r2SCAN run on Si (111) covered by Y5Ge3 finished: interfacial energy = 0.160 J m⁻²
r²SCAN+rVV10 run on TlBr (100)/SrTiO3 (100) stack, coincidence cell 2 finished: work of separation = 0.441 J m⁻², closest atomic contact across the interface = 2.81 Å, potential step due to the interface dipole = -0.211 eV
r²SCAN+rVV10 with HSE06 band edges run on Ag(111) on HfGeO4(001) (scheelite structure) finished: electron barrier height = 1.60 eV
r²SCAN+rVV10 run on Ru (0001) bonded to NaTaO3 (010) finished: equilibrium interface separation d_eq = 2.12 Å
r²SCAN+rVV10 run on P-3m1 Rb2PtC2(10-10) on I-42d CuInS2(103) finished: work of separation = 0.556 J m⁻², closest atomic contact across the interface = 2.51 Å, potential step due to the interface dipole = -3.38 eV
r²SCAN+rVV10 run on P4/nmm WO3(001) on I-4 Cu2ZnSnS4(100) finished: closest atomic contact across the interface = 1.94 Å
r²SCAN+rVV10 with HSE06 band edges run on CdCN2 (11-20)/AlInN2 (100) [wurtzite (11-20)] interface finished: barrier height for holes going from CdCN2 to AlInN2 = -0.789 eV, barrier height for electrons going from AlInN2 to CdCN2 = 0.293 eV
r²SCAN+rVV10 run on Al (110)/Li2S (110) stack, coincidence cell 4 finished: closest atomic contact across the interface = 2.49 Å, potential step due to the interface dipole = 1.31 eV
r²SCAN+rVV10 with HSE06 band edges run on P6/mmm YbSi2(10-11) on P-4m2 Ga2AsP(100) [zincblende (110)] (remark: this method failed a lab check: a barrier's change between two metals on one substrate) finished: electron barrier height = 1.39 eV, hole barrier height = 0.372 eV
r²SCAN+rVV10 run on Pm-3m TbMg(100) on Fm-3m NbN(100) finished: work of separation = 2.27 J m⁻², closest atomic contact across the interface = 2.29 Å, ΔΦ (TbMg relative to NbN) = -0.319 eV
r²SCAN+rVV10 run on Mo0.5W0.5Se2 on WSTe finished: interface binding energy = 18.3 meV/Å², interface spacing = 3.74 Å, interface dipole barrier = 0.122 eV
r²SCAN+rVV10 with HSE06 band edges run on Pm-3m FeRh(100) on I4/mmm Ca4P2O(001) (remark: this method failed a lab check: a barrier's change between two metals on one substrate) finished: electron barrier height = 0.416 eV, hole barrier height = 1.62 eV
r²SCAN+rVV10 run on MnSe (100)/Ba2NF (10-14) stack finished: work of separation = 1.18 J m⁻², closest atomic contact across the interface = 2.01 Å, potential step due to the interface dipole = 3.32 eV
r²SCAN+rVV10 run on Ir (100)/Cu (100) stack, coincidence cell 2 finished: work of separation = 4.41 J m⁻², closest atomic contact across the interface = 2.41 Å, ΔΦ (Ir relative to Cu) = 1.17 eV
r²SCAN with HSE06 band edges run on amorphous ZrO2 with a GaTa metal gate (remark: a learned potential made the glass; doubtful) finished: hole barrier height = 3.86 eV
r²SCAN+rVV10 with HSE06 band edges run on rhombohedral InSe (0001)/Na2S (111) interface finished: barrier height for holes going from InSe to Na2S = -0.538 eV, barrier height for electrons going from Na2S to InSe = -3.00 eV
r²SCAN+rVV10 run on Pm-3m SrTl(110) on R3m BaTiO3(11-20) finished: closest atomic contact across the interface = 2.46 Å, potential step due to the interface dipole = -0.424 eV
r²SCAN+rVV10 run on LaMg2 (110)/RbHgF3 (110) stack (remark: this method failed a lab check: work of separation) finished: work of separation = 4.88 J m⁻²
r²SCAN+rVV10 run on Fm-3m HoTe(100) on P-4m2 AlGaAs2(100) [zincblende (110)] (remark: this method failed a lab check: work of separation) finished: work of separation = 0.975 J m⁻²
HSE06+SOC run on In0.1875Al0.3125Ga0.5As/In0.75Ga0.25As0.1875P0.8125 heterojunction grown on InP(001) finished: barrier height for electrons going from In0.1875Al0.3125Ga0.5As to In0.75Ga0.25As0.1875P0.8125 = -0.179 eV, barrier height for holes going from In0.1875Al0.3125Ga0.5As to In0.75Ga0.25As0.1875P0.8125 = 0.227 eV, calculated band gap of In0.1875Al0.3125Ga0.5As = 1.14 eV, calculated band gap of In0.75Ga0.25As0.1875P0.8125 = 1.19 eV
r²SCAN+rVV10 with HSE06 band edges run on BaMgF4 (010) contacted by Cu (110) (remark: this method failed a lab check: a barrier's change between two metals on one substrate) finished: electron barrier height = 2.91 eV, hole barrier height = 6.55 eV
r²SCAN+rVV10 run on Cu3Au(111) on La-ended La2SiO5(010) (X1 oxyorthosilicate structure) finished: equilibrium interface separation d_eq = 1.86 Å
r²SCAN+rVV10 run on SrMg (100)/Nb (100) stack finished: work of separation = 2.28 J m⁻², closest atomic contact across the interface = 2.87 Å, ΔΦ (SrMg relative to Nb) = -0.214 eV
r²SCAN+rVV10 run on rhombohedral LaAlO3 (10-14)/Nb2O5 (100) stack finished: work of separation = 1.23 J m⁻², closest atomic contact across the interface = 1.88 Å, potential step due to the interface dipole = -1.12 eV